Measurements on AlSb (F-43m) find a static permittivity of 11 (300 K). According to DFT-PBEsol, wurtzite aluminum antimonide (remark: doubtful) has a static k value of 13.0. According to DFT-PBEsol, Pb2AsNbO6 (Pmm2) has a volume per atom of 14.4 Å^3/atom. At the DFT-PBEsol level, Al2GaScO6 (R3) shows a calculated band gap of 4.60 eV. At the DFT-PBEsol level, AlInN2 (P3m1) (uniaxial [0001] strain of +1.5%) shows a lowest zone-center optical phonon frequency (negative if imaginary) of 142.4 cm^-1. According to WC, TiSnN2 (R-3m) (at 15 gigapascals) has an average Fermi velocity of 2.753 10⁵ m/s. At the vdW-DF-cx level, BiGaInCl (P6_3mc) shows a formation energy of -0.34 eV/atom. According to PBE+D3(BJ), SnVSe4 (P-3m1) has a volume per atom of 22.4 Å^3/atom. At the DFT (LDA) level, GeSiO4 (Cmmm) (-1.5% biaxial strain in the (001) plane) (remark: without LO-TO splitting) shows a highest-frequency Γ mode without LO–TO splitting of 926 cm^-1.